First-principles data

Q: What does r2SCAN+rVV10 give for Li adatom on freestanding h-BN monolayer with a one-ring, six-atom pore, 6 rim atoms each bonded to one H (where it lands)?
A: The Bader charge on the Li atom is 0.35 e, the Hirshfeld spin population of Li, N↑ − N↓ is 0.58 μB, the net magnetic moment (spin) is 1 μB and the shortest Li-N distance is 2.19 Å.

Q: What does r2SCAN+rVV10 give for free-standing monolayer 1T-PtSe2 with one Pt vacancy and one adsorbed Li atom (where it lands from below)?
A: The Bader charge on the Li atom is 0.91 e, the Hirshfeld spin population of Li, N↑ − N↓ is 0.01 μB, the net magnetic moment (spin) is 1 μB and the shortest Li-Pt distance is 2.61 Å.

Q: What does r2SCAN give for Li diffusion by exchange with a vacancy in Rh (space group Fm-3m, No. 225) (on Rh's site, paired with a vacancy of Rh)?
A: The Q_Bader(Li), lowest-energy state is 0.85 e, the Li magnetic moment in the lowest-energy configuration is 0.0 μB, the ΔV_rel (ground state) is -6.7 Å³ and the nearest lithium-rhodium separation in the lowest-energy state is 2.66 Å.

Task: estimate the r2SCAN result for lithium interstitial in amorphous SnO2 (charge +1, mean over cells' lowest sites) (remark: a learned potential made the glass).
Answer: Bader charge on the Li atom 0.90 e and net magnetic moment (spin) 0 μB

Task: estimate the r2SCAN+rVV10 result for single Li atom on freestanding pristine monolayer 1T-HfSe2 (where it lands).
Answer: Bader charge on the Li atom 0.91 e and shortest Li-Se distance 2.48 Å

Q: What does r2SCAN give for Li on Zn's site next to Sn on Ga's site in InGaZnO4 (space group P2/m) (Ga and Zn ordered in rows, charge 0, atom: Li with 5 O at 1.92 to 2.47 Å, part of the defect)?
A: The ground-state partial charge on lithium from Bader analysis is 0.86 e.

Q: What does r2SCAN give for lithium interstitial in amorphous Nb2O5 (charge +1, mean over cells) (remark: a learned potential made the glass)?
A: The Bader charge of Li in the initial state of the migration is 0.92 e, the total magnetic moment in the initial state of migration is 0 μB, the nearest-neighbor distance of Li in the initial state of migration is 1.96 Å and the E_strain(IS) of the amorphous host, migration is 0.45 eV.

Task: estimate the r2SCAN+rVV10 result for one Li atom on free-standing monolayer 1T-TiS2 with two S vacancies, one in each face and as close as they can be (where it lands).
Answer: Bader charge on the Li atom 0.91 e and shortest Li-S distance 2.36 Å

Q: What does r2SCAN give for lithium interstitial at the I2 intrinsic stacking fault on the (0001) plane in CdS (space group P6_3mc, No. 186) (charge +1)?
A: The Bader charge on Li at the most stable fault site is 0.88 e, the distance between lithium and its closest atom at the energetically most favorable site in the fault is 2.451 Å, the Bader charge of Li far from the fault is 0.90 e and the shortest bond length of Li in the bulk-like region away from the fault is 2.459 Å.

Task: estimate the r2SCAN (VASP) result for Li_i at the (111) ESF in Ge (space group Fd-3m, No. 227) (charge +1).
Answer: Bader charge of Li at the lowest-energy site in or adjacent to the fault 0.9 e, minimum Li–Ge separation for the most stable site at or adjacent to the fault 2.684 Å, Bader charge of Li far from the fault 0.9 e and minimum Li–Ge distance far from the fault plane 2.533 Å

Task: estimate the r2SCAN (VASP) result for Li_i at the (111) ESF in AsGa (space group F-43m, No. 216) (charge +1).
Answer: Bader charge of Li at the lowest-energy site in or adjacent to the fault 0.9 e, minimum Li–As separation for the most stable site at or adjacent to the fault 2.497 Å, Bader charge of Li far from the fault 0.9 e and minimum Li–As distance far from the fault plane 2.496 Å

Q: What does r2SCAN give for the Li interstitial in HfN (space group Fm-3m, No. 225)?
A: The Bader charge on Li is 0.79 e, the atomic magnetic moment of lithium is 0.0 μB, the relaxation volume is 7.7 Å³, the minimum Li-N distance is 1.89 Å and the minimum Li-Hf distance is 2.21 Å.

Q: What does r2SCAN+rVV10 give for one Li atom on free-standing monolayer 1T-SnS2 with one S vacancy in the upper face (where it lands from above)?
A: The Bader charge on the Li atom is 0.91 e, the Hirshfeld spin population of Li, N↑ − N↓ is 0.00 μB, the net magnetic moment (spin) is 1 μB and the shortest Li-S distance is 2.34 Å.

Task: estimate the rev-vdW-DF2 result for single Li atom on free-standing ML 1H-TaS2 with one empty S column (where it lands).
Answer: Bader charge on the Li atom 0.90 e, Hirshfeld spin population of Li, N↑ − N↓ 0.03 μB, net magnetic moment (spin) 1.45 μB, shortest Li-S distance 2.39 Å and shortest Li-Ta distance 3.21 Å

Task: estimate the r2SCAN result for diffusion of interstitial Li in Si2Ti (space group Fddd, No. 70) (axes a < b < c).
Answer: Q_Bader(Li), lowest-energy state 0.74 e, Li magnetic moment in the lowest-energy configuration 0.0 μB, ΔV_rel (ground state) 12.7 Å³, nearest lithium-silicon separation in the lowest-energy state 2.04 Å and nearest lithium-titanium separation in the lowest-energy state 2.53 Å

Q: What does r2SCAN+rVV10 give for one Li atom on free-standing monolayer 1H-MoS2 with one S vacancy in the upper face (where it lands from below)?
A: The Bader charge on the Li atom is 0.91 e, the Hirshfeld spin population of Li, N↑ − N↓ is 0.00 μB, the net magnetic moment (spin) is 1 μB, the shortest Li-S distance is 2.37 Å and the shortest Li-Mo distance is 2.99 Å.

Q: What does r2SCAN give for lithium interstitial in amorphous Zn2SiO4 (charge +1, mean over cells) (remark: a learned potential made the glass)?
A: The Bader charge of Li in the initial state of the migration is 0.90 e, the total magnetic moment in the initial state of migration is 0 μB, the nearest-neighbor distance of Li in the initial state of migration is 1.89 Å and the E_strain(IS) of the amorphous host, migration is 0.79 eV.

Q: What does r2SCAN give for lithium interstitial in amorphous WO3 (charge +1, mean over cells' lowest sites) (remark: a learned potential made the glass)?
A: The Bader charge on the Li atom is 0.93 e and the net magnetic moment (spin) is 0 μB.

Task: estimate the r2SCAN result for lithium interstitial in amorphous W2N (relaxed from the largest voids, mean over sites) (remark: a learned potential made the glass).
Answer: Bader partial charge of lithium at rest, not at the saddle point 0.87 e, VB(Li), relaxed site 2.9 Å³, magnetic moment of Li at its equilibrium site 0.0 μB and d_min(Li–X) at rest, X = any neighbouring atom 1.97 Å

Task: estimate the r2SCAN+rVV10 result for Li adatom on a free-standing 1H-MoSe2 monolayer containing a single top-layer Se vacancy (where it lands from below).
Answer: Bader charge on the Li atom 0.90 e, Hirshfeld spin population of Li, N↑ − N↓ 0.00 μB, net magnetic moment (spin) 1 μB and shortest Li-Se distance 2.47 Å

Q: What does r2SCAN give for lithium interstitial in amorphous Zr2Al2O7 (charge 0, mean over cells) (remark: a learned potential made the glass; charge or spin leaves the guest in some cells)?
A: The Bader charge of Li at the migration saddle point is 0.88 e, the M_tot at the migration TS is 1 μB, the nearest-neighbour distance of Li at the migration saddle point is 1.81 Å and the strain energy of the glass at the transition state of migration is 2.55 eV.

Q: What does r2SCAN give for Li diffusion by exchange with a vacancy in NTa2 (space group P-31m, No. 162) (on Ta's site, paired with a vacancy of Ta)?
A: The QB(Li, TS) from Bader charge analysis is 0.85 e, the Li magnetic moment at the saddle point is 0.0 μB, the relaxation volume at the saddle point is -6.3 Å³, the nearest lithium-nitrogen distance at the transition state is 2.03 Å and the nearest lithium-tantalum distance at the transition state is 2.62 Å.

Task: estimate the r2SCAN (VASP) result for Li on Au's site at the intrinsic stacking fault on (111) in Au (space group Fm-3m).
Answer: Q_Bader(Li), site nearest the fault plane 0.9 e, distance from Li on the site closest to the fault plane to its nearest Au neighbor 2.879 Å, off-site shift Δr(Li) at the site closest to the fault 0.00 Å, Bader charge of Li far from the fault 0.9 e, minimum Li–Au distance far from the fault plane 2.877 Å and off-center displacement of Li far from the fault 0.00 Å

Q: What does r2SCAN (VASP) give for the Li interstitial at the (4,4) quadruple Shockley stacking fault on the (0001) plane of CSi (space group P6_3mc, No. 186) (4H polytype, Zhdanov numbers counted towards the Si face, charge +1)?
A: The Bader charge of Li at the lowest-energy site in or adjacent to the fault is 0.8 e, the minimum Li–C separation for the most stable site at or adjacent to the fault is 1.891 Å, the Bader charge of Li far from the fault is 0.8 e and the minimum Li–C distance far from the fault plane is 1.889 Å.